AgZnInTe3 [Cm], Pm on Ag's site; DFT-HSE06 (remark: further charges may be stable; 4f levels left out); (0/+2) transition level above the valence band 0.87 eV; (0/+2) transition level below the conduction band 0.15 eV